Q: What does PBE+D3 give for Al1 B5 P6 (Amm2, No. 38)?
A: The formation energy per atom is 0.07 eV/atom.

Q: What does PBE+D3 give for Bi1 Sb1 Te3 (Pmc2₁, No. 26) (remark: doubtful: it includes the strain energy of another functional's geometry)?
A: The formation energy per atom is -0.12 eV/atom.

Q: What does DFT (LDA) give for Co3 Ge3 Pt1 Si1 (Pm, No. 6) (remark: doubtful: it includes the strain energy of another functional's geometry)?
A: The formation energy per atom is -0.45 eV/atom.

Task: estimate the MACE-MPA-0 (machine-learned potential) result for Fe2PtNi2 (R-3m).
Answer: formation energy per atom -0.01 eV/atom

Q: What does MACE-MPA-0 (machine-learned potential) give for ScBi2AlO6 (R3)?
A: The formation energy per atom is -2.37 eV/atom.

Q: What does r²SCAN+D4 give for ordered CsI₀.₅Br₀.₅ (P4/mmm, No. 123)?
A: The formation energy per atom is -2.05 eV/atom.

Task: estimate the DFT (PBEsol) result for Al2 As7 Ga6 N1 (P3m1, No. 156).
Answer: formation energy per atom -0.27 eV/atom

Task: estimate the DFT (r2SCAN) result for ZrHf3N4 (C2/m) (remark: doubtful: it includes the strain energy of another functional's geometry).
Answer: formation energy per atom -1.90 eV/atom